Pt₅GaP(0 0 1) slab (P4/mmm, #123); r²SCAN; work function Φ 5.62 eV
LiNdBi(0 1 3) slab (Pnma, #62); r2SCAN+rVV10; work function Φ 3.31 eV
LaNi₂SnSb(1 1 2) slab (P4/nmm, #129), spin-unpolarized; r²SCAN; work function Φ 3.91 eV
HfZr2 (P6/mmm), (20-21) surface; r²SCAN; work function Φ 3.19 eV
AgSn2Te3 (Immm), (103) surface; r2SCAN+rVV10; work function Φ 4.72 eV
YbNiSb(1 1 0) slab (F4̄3m, #216); r2SCAN+rVV10; work function Φ 3.58 eV
Li₃YPt₂(1 0 0) slab (C2/m, #12); r²SCAN; work function Φ 3.26 eV
A15 Nb3Sn (Pm-3n), (210) surface; r²SCAN; work function Φ 4.10 eV
Nb5Si3 (I4/mcm), (111) surface; r²SCAN; work function Φ 4.10 eV
Sc₂Ni₃Ir(101̄1) slab (R3̄m, #166), spin-unpolarized; r²SCAN; work function Φ 3.35 eV
LiTi₂Ir₃(011̄1) slab (P3̄m1, #164); r²SCAN; work function Φ 4.20 eV
Zr3NbO (Pm-3m), (111) surface; r2SCAN+rVV10; work function Φ 4.26 eV
LiSc₂GaO(1 0 1) slab (P4/mmm, #123); r²SCAN; work function Φ 2.79 eV
Sc₃SbS(1 0 1) slab (C2/c, #15); r2SCAN+rVV10; work function Φ 3.40 eV
NaHf₃N₄(1 0 1) slab (C2/m, #12); r²SCAN; work function Φ 1.99 eV
Ti₅VC₃(1 0 1̄) slab (C2/m, #12); r²SCAN; work function Φ 3.48 eV